When Pt3CuZn4 (space group I4/mmm) is calculated with r²SCAN, the reflectance at 450 nm is 52 %, the reflectance at 550 nm is 57 %, the reflectance at 633 nm is 64 % and the reflectance at 650 nm is 66 %.
We ran r²SCAN on Hf₂Au₂Al (space group Cmmm, no. 65) and found that its reflectance at 450 nm is 48 %, its reflectance at 550 nm is 51 %, its reflectance at 633 nm is 51 % and its reflectance at 650 nm is 52 %.
When Hf₄RhCu (space group P4/mmm, no. 123) is calculated with r²SCAN, the reflectance at 450 nm is 52 %, the reflectance at 550 nm is 53 %, the reflectance at 633 nm is 52 % and the reflectance at 650 nm is 51 %.
When Zr₆RhN (space group P-1, no. 2) is calculated with r²SCAN, the reflectance at 450 nm is 52 %, the reflectance at 550 nm is 55 %, the reflectance at 633 nm is 56 % and the reflectance at 650 nm is 56 %.
We ran r²SCAN on BaAg (space group Cmcm, no. 63) and found that its reflectance at 450 nm is 43 %, its reflectance at 550 nm is 49 %, its reflectance at 633 nm is 54 % and its reflectance at 650 nm is 55 %.
When ThGeN (space group P21/m) is calculated with r²SCAN, the reflectance at 450 nm is 39 %, the reflectance at 550 nm is 38 %, the reflectance at 633 nm is 32 % and the reflectance at 650 nm is 32 %.
We ran r²SCAN on YMg₂Pd₅ (space group I4/mmm, no. 139) and found that its reflectance at 450 nm is 54 %, its reflectance at 550 nm is 49 %, its reflectance at 633 nm is 50 % and its reflectance at 650 nm is 50 %.
When BaMgCu₂Si₂ (space group P-3m1, no. 164) is calculated with r²SCAN, the reflectance at 450 nm is 44 %, the reflectance at 550 nm is 37 %, the reflectance at 633 nm is 35 % and the reflectance at 650 nm is 35 %.
When ScAg₄ (space group I4/mmm, no. 139) is calculated with r²SCAN, the reflectance at 450 nm is 52 %, the reflectance at 550 nm is 53 %, the reflectance at 633 nm is 52 % and the reflectance at 650 nm is 54 %.
We ran r²SCAN on Y₂NiIrAl₄ (space group Amm2, no. 38) and found that its reflectance at 450 nm is 50 %, its reflectance at 550 nm is 52 %, its reflectance at 633 nm is 54 % and its reflectance at 650 nm is 55 %.
When Y₃In₂Te₆ (space group C2/m, no. 12) is calculated with r2SCAN+rVV10, the reflectance at 450 nm is 45 %, the reflectance at 550 nm is 33 %, the reflectance at 633 nm is 31 % and the reflectance at 650 nm is 30 %.
When Ni₄Pt₅ (space group I4/mmm, no. 139) is calculated with r²SCAN, the reflectance at 450 nm is 66 %, the reflectance at 550 nm is 72 %, the reflectance at 633 nm is 73 % and the reflectance at 650 nm is 73 %.
When AgPtAuO₄ (space group Imma, no. 74) is calculated with r²SCAN, the reflectance at 450 nm is 33 %, the reflectance at 550 nm is 26 %, the reflectance at 633 nm is 25 % and the reflectance at 650 nm is 27 %.
We ran r²SCAN on BaSr₂Pt₉ (space group R-3m, no. 166) and found that its reflectance at 450 nm is 55 %, its reflectance at 550 nm is 61 %, its reflectance at 633 nm is 61 % and its reflectance at 650 nm is 61 %.
When La₃Y₂ScTe₆ (space group C2/m, no. 12) is calculated with r2SCAN+rVV10, the reflectance at 450 nm is 13 %, the reflectance at 550 nm is 18 %, the reflectance at 633 nm is 33 % and the reflectance at 650 nm is 35 %.
When Y₂TiRh₄As₃ (space group P-4m2, no. 115) is calculated with r²SCAN, the reflectance at 450 nm is 49 %, the reflectance at 550 nm is 50 %, the reflectance at 633 nm is 49 % and the reflectance at 650 nm is 48 %.
We ran r²SCAN on Sr₂AuGa₃Ge₄ (space group P-4m2, no. 115) and found that its reflectance at 450 nm is 55 %, its reflectance at 550 nm is 55 %, its reflectance at 633 nm is 55 % and its reflectance at 650 nm is 55 %.
We ran r²SCAN on Pt₅ZnAs (space group P4/mmm, no. 123) and found that its reflectance at 450 nm is 66 %, its reflectance at 550 nm is 67 %, its reflectance at 633 nm is 68 % and its reflectance at 650 nm is 67 %.
We ran r²SCAN on Pd₅Cu₄Al (space group P4/mmm, no. 123) and found that its reflectance at 450 nm is 56 %, its reflectance at 550 nm is 61 %, its reflectance at 633 nm is 65 % and its reflectance at 650 nm is 66 %.
We ran r²SCAN on TaMoRh6 (space group P4/mmm) and found that its reflectance at 450 nm is 66 %, its reflectance at 550 nm is 69 %, its reflectance at 633 nm is 66 % and its reflectance at 650 nm is 66 %.
When GdCo₂B₂ (space group I4/mmm, no. 139) is calculated with r²SCAN, the reflectance at 450 nm is 40 %, the reflectance at 550 nm is 46 %, the reflectance at 633 nm is 48 % and the reflectance at 650 nm is 49 %.
We ran r²SCAN on YV2Si2 (space group I4/mmm) and found that its reflectance at 450 nm is 50 %, its reflectance at 550 nm is 51 %, its reflectance at 633 nm is 55 % and its reflectance at 650 nm is 55 %.
We ran r²SCAN on Ba₂RhCuZn₆ (space group Fm-3m, no. 225) and found that its reflectance at 450 nm is 59 %, its reflectance at 550 nm is 45 %, its reflectance at 633 nm is 44 % and its reflectance at 650 nm is 45 %.
We ran r²SCAN on hexagonal MnNiGe and found that its reflectance at 450 nm is 50 %, its reflectance at 550 nm is 54 %, its reflectance at 633 nm is 56 % and its reflectance at 650 nm is 55 %.
We ran r²SCAN on Ti₅In₂C₃ (space group R-3m, no. 166) and found that its reflectance at 450 nm is 48 %, its reflectance at 550 nm is 49 %, its reflectance at 633 nm is 51 % and its reflectance at 650 nm is 51 %.
When LaCdTl (space group P6₃/mmc, no. 194) is calculated with r²SCAN, the reflectance at 450 nm is 46 %, the reflectance at 550 nm is 55 %, the reflectance at 633 nm is 55 % and the reflectance at 650 nm is 55 %.
When LaTc4Ge2 (space group Cmmm) is calculated with r²SCAN, the reflectance at 450 nm is 57 %, the reflectance at 550 nm is 54 %, the reflectance at 633 nm is 51 % and the reflectance at 650 nm is 51 %.
When ScPd₅Se (space group P4/mmm, no. 123) is calculated with r²SCAN, the reflectance at 450 nm is 52 %, the reflectance at 550 nm is 55 %, the reflectance at 633 nm is 58 % and the reflectance at 650 nm is 58 %.
When La₂AuZn (space group Fm-3m, no. 225) is calculated with r²SCAN, the reflectance at 450 nm is 55 %, the reflectance at 550 nm is 65 %, the reflectance at 633 nm is 57 % and the reflectance at 650 nm is 57 %.
We ran r²SCAN on Pd₅Ge (space group Cmmm, no. 65) and found that its reflectance at 450 nm is 57 %, its reflectance at 550 nm is 60 %, its reflectance at 633 nm is 64 % and its reflectance at 650 nm is 65 %.
We ran r²SCAN on Sc3Au2Zn9 (space group Immm) and found that its reflectance at 450 nm is 47 %, its reflectance at 550 nm is 56 %, its reflectance at 633 nm is 66 % and its reflectance at 650 nm is 68 %.
We ran r²SCAN on LaIr4Sn6 (space group I-42m) and found that its reflectance at 450 nm is 49 %, its reflectance at 550 nm is 49 %, its reflectance at 633 nm is 43 % and its reflectance at 650 nm is 43 %.